Simulation summary

α-cristobalite SiO2(101) with 4.9 single silanols per nm², reaction O-AlEt2* + N2H4 → O-AlEt(NHNH2)* + C2H6 (co-reactant's ligand exchange; following O-H* + AlEt3 → O-AlEt2* + C2H6; the grafted Al is bonded to one O and one OH of the surface), 1.63 nm² cell by rev-vdW-DF2//r2SCAN+rVV10 (remark: r2SCAN+rVV10 missed its lab check on barriers) → Ea (from the adsorbed state) 0.72 eV, saddle-point energy relative to the reactant asymptote -0.40 eV, backward activation energy from the adsorbed product complex 0.48 eV
clean (111) surface of germanium in its 2×2 adatom reconstruction, reaction SiF4(g) → SiF3* + F* (dissociative adsorption; SiF3 goes to the Ge rest atom and F to the Ge adatom) at an adatom and the nearest rest atom (bare Ge and bare Ge), 1.66 nm² surface cell by HSE06-D3(BJ)//r2SCAN+rVV10 (remark: r2SCAN+rVV10 missed its lab check on barriers; a higher saddle may lie on the way) → activation barrier from the adsorbed state 0.68 eV, ΔETS with reactants at infinite separation as reference 0.39 eV, reverse barrier height Eb,rev 0.60 eV, overall barrier height, largest energy difference between any state and a later, higher one 0.68 eV
otherwise H-covered Si(001)-2×1, reaction GeH3SiH3(g) → GeH3* + SiH3* (dissociative adsorption) at neighbouring atoms of two dimers in one row (bare Si and bare Si), 2.36 nm² cell by RPBE//r2SCAN+rVV10 (remark: r2SCAN+rVV10 missed its lab check on barriers) → activation barrier from the adsorbed state 0.35 eV, ΔETS with reactants at infinite separation as reference 0.47 eV, overall barrier height, largest energy difference between any state and a later, higher one 0.47 eV